DFT results

- Zn3Ta2O8 (C2/c), Sb substituting for Zn (site 2 of 2), 1 in 6: HSE06 (remark: doubtful: two programs disagree under PBEsol) energy of substitution 3.85 eV
- Sr₂TeI₂ (#164), Sb at the Te position, substituted fraction x = 1/7: HSE06+D3(BJ) (remark: doubtful: it includes the strain energy of another functional's geometry) energy of substitution 2.92 eV
- TiNb₂Si₆ (#21), In at the Si position (next to 4 Nb, 9 Si and 1 Ti), substituted fraction x = 1/24: r2SCAN energy of substitution 1.74 eV
- Ca₂Pt₄Zn₃Sn (#115), In at the Zn position (5-fold site), substituted fraction x = 1/12: PBEsol energy of substitution 0.16 eV
- TiS₂ (titanium disulfide) (#141), Fe at the Ti position, substituted fraction x = 1/8: SOGGA energy of substitution 3.28 eV
- InGa3N2Sb2 (C2), Cd substituting for In, 1 in 4: PBEsol energy of substitution 0.52 eV
- La₃RuIn (#161), Ag at the In position, substituted fraction x = 1/6: PET-OMat-S (machine-learned potential) energy of substitution 0.70 eV
- zinc blende indium arsenide, S at the As position, substituted fraction x = 1/16: PET-OMat-S+D3(BJ) (machine-learned potential) energy of substitution -0.72 eV
- Ba₅SbP₂ (#69), As at the P position, substituted fraction x = 1/8: BEEF-vdW (remark: doubtful: it includes the strain energy of another functional's geometry) energy of substitution -0.11 eV
- Ti₂C (dititanium carbide) (#141), Ta at the Ti position, substituted fraction x = 1/16: LDA (remark: doubtful: it includes the strain energy of another functional's geometry) energy of substitution 0.21 eV
- Ag₂Cu₂O₃ (#70), P at the O position (next to 4 Cu), substituted fraction x = 1/12: r2SCAN (remark: doubtful) energy of substitution 2.06 eV
- Cs₂CdS₂ (#72), Cu at the Cd position, substituted fraction x = 1/6: r2SCAN+D4 (remark: doubtful: it includes the strain energy of another functional's geometry) energy of substitution 1.76 eV
- CaScZn4 (F-43m), Zr substituting for Sc, 1 in 4: r2SCAN energy of substitution 0.57 eV
- Sr₅Mg₄Zn (#123), Ga at the Zn position, substituted fraction x = 1/4: optPBE-vdW (remark: doubtful: it includes the strain energy of another functional's geometry) energy of substitution -0.41 eV
- GaAl3Sb4 (Pm), Pb substituting for Ga, 1 in 4: HSE06 (remark: doubtful: it includes the strain energy of another functional's geometry) energy of substitution 1.35 eV
- PbCdSn₂Se₄ (#2), Sb at the Pb position, substituted fraction x = 1/4: r2SCAN energy of substitution 1.73 eV
- wurtzite beryllium oxide, H at the O position, substituted fraction x = 1/36: MACE-MPA-0+D3(BJ) (machine-learned potential) energy of substitution 5.42 eV
- In₃AlAs₂Sb₂ (#156), Ge at the Sb position (site 2 of 2), substituted fraction x = 1/8: LDA (remark: doubtful: it includes the strain energy of another functional's geometry) energy of substitution 0.28 eV
- ZrMnGe₂ (#129), Zn at the Mn position, substituted fraction x = 1/8: r2SCAN (remark: doubtful: the reference from which the result counts may be unsound) energy of substitution 0.08 eV
- TiNb₅Al₂C₄ (#156), Sn at the Nb position (site 2 of 5), substituted fraction x = 1/20: HSE06 energy of substitution 4.51 eV
- LaRh₃ (#12), Ir at the Rh position (site 3 of 3), substituted fraction x = 1/27: HSE06 energy of substitution -0.02 eV
- SrPdAg4 (F-43m), Y substituting for Sr, 1 in 4: mBEEF energy of substitution -0.98 eV
- Y₂Au₄ZnGa₃ (#21), Ni at the Au position (site 2 of 3), substituted fraction x = 1/12: r2SCAN+rVV10 energy of substitution 0.18 eV
- Hf₄AuZnC₂ (#187), O at the C position, substituted fraction x = 1/8: r2SCAN+D3(BJ)-ATM energy of substitution -3.18 eV
- TiNbWCo₉ (#38), Ir at the Co position (next to 8 Co, 2 Nb and 2 W), substituted fraction x = 1/18: PBEsol (remark: doubtful: it relaxed to a cell whose proportions differ from the given one's by over 8%) energy of substitution -0.27 eV
- Pt₃Se₄Te₂ (#146), S at the Te position (site 2 of 2), substituted fraction x = 1/8: HSE06+D3(BJ) (remark: doubtful: it includes the strain energy of another functional's geometry) energy of substitution 0.13 eV
- AuAg₄Ga (#38), Ge at the Ga position, substituted fraction x = 1/6: BEEF-vdW (remark: doubtful: it includes the strain energy of another functional's geometry) energy of substitution 0.44 eV
- SrZn₂Al₅ (#71), Ga at the Al position (7-fold site), substituted fraction x = 1/20: r2SCAN+D4+SOC (remark: doubtful: it includes the strain energy of another functional's geometry) energy of substitution -0.11 eV
- GaAlNSb (Cc), As substituting for N, 1 in 8: LDA (remark: doubtful: it includes the strain energy of another functional's geometry) energy of substitution 1.23 eV
- Ti₆Ru₅Ir (#71), Mn at the Ti position (next to 2 Ir and 6 Ru), substituted fraction x = 1/12: r2SCAN energy of substitution 0.86 eV
- Hg3Zn2Se5 (Cm), Cd substituting for Hg (site 2 of 3), 1 in 9: r2SCAN energy of substitution -1.00 eV
- ZrVI₆ (#162), Br at the I position, substituted fraction x = 1/18: PET-OMat-S+D3(BJ) (machine-learned potential) (remark: not the ground state) energy of substitution -0.48 eV